First-principles data

wurtzite AlN (P63mc), Ca on Al's site next to Y on Al's site, charge +1, spin 1, about Cs symmetry, nucleus: N with 4 Al at 1.85 to 1.90 Å, 2.79 Å from the atom with the most spin, mean of 2 alike
functional: r2SCAN on HSE06 geometries
remark: the sign means little, as η is near 1
¹⁴N nuclear quadrupole coupling constant: 0.16 MHz

A-lanthanum(III) oxide, Ge–N defect pair (Ge_La–N_O), charge +3, spin 1/2, on the O site with 4 La at a mean 2.39 Å, about C1 symmetry, nucleus: N with 1 O at 1.35 Å, 1 Ge at 1.91 Å and 2 La at 2.71 to 2.86 Å, part of the defect and with the most spin
functional: DD-PBE0 on HSE06 geometries
remark: the sign means little, as η is near 1
¹⁴N nuclear quadrupole coupling constant: 4.01 MHz

h-boron nitride, Be–Si defect pair (Be_B–Si_B), at the measured lattice, charge -1, spin 1/2, about C1 symmetry, nucleus: N with 1 B at 1.40 Å, 1 Be at 1.57 Å and 1 Si at 1.66 Å, 1.66 Å from the atom with the most spin
functional: r2SCAN on HSE06 geometries
remark: this charge is never the stable one
¹⁴N nuclear quadrupole coupling constant: -2.07 MHz
net unpaired spin inside the atomic Voronoi polyhedron: 0.096 electrons

β-Si3N4 (P63/m), O on N's site next to Si on N's site, charge -1, spin 1/2, on the N site with 3 Si at a mean 1.74 Å and the N site with 3 Si at a mean 1.74 Å, about C1 symmetry, nucleus: N with 3 Si at 1.65 to 1.75 Å, 1.75 Å from the atom with the most spin
functional: r2SCAN on HSE06 geometries
¹⁴N nuclear quadrupole coupling constant: -1.91 MHz
net unpaired spin inside the atomic Voronoi polyhedron: 0.038 electrons

gallium(III) nitride, Cd–In defect pair (Cd_Ga–In_Ga), charge 0, spin 1/2, about Cs symmetry, nucleus: N with 2 Ga at 1.89 Å, 1 In at 2.11 Å and 1 Cd at 2.14 Å, 3.39 Å from the atom with the most spin
functional: r2SCAN on HSE06 geometries
¹⁴N nuclear quadrupole coupling constant: 0.77 MHz
net unpaired spin inside the atomic Voronoi polyhedron: 0.147 electrons